First-principles data

compound & space group & method & electron effective mass m* [mₑ] \\
\hline
NaScNb(PO$_{4}$)$_{3}$ & R3c & DFT-r2SCAN & 8.60 \\
C$_{26}$H$_{36}$MnN$_{2}$O$_{14}$ & P$\bar{1}$ & r2SCAN+rVV10 & 19.00 \\
HgAsS$_{2}$ & C2 & r2SCAN+rVV10 & 0.59 \\
cesium rubidium manganese bromide CsRb$_{2}$MnBr$_{5}$ & I4/mcm & r2SCAN+U+rVV10 & 3.90 \\